Simulation summary

HSE06 predicts that substitutional C on the Si site with added H near the SiO2/4H-SiC{0001} interface (3.8 Å into the 4H-SiC from interface 2, the C face, (000-1), of 4H-SiC against SiO2) (remark: one site in one model; the passivant doesn't stay bonded at the defect; this method missed its lab check) has a thermodynamic transition level ε(+1/0) relative to the 4H-SiC valence band maximum of 1.43 eV and a thermodynamic transition level ε(0/-1) relative to the 4H-SiC valence band maximum of 2.70 eV.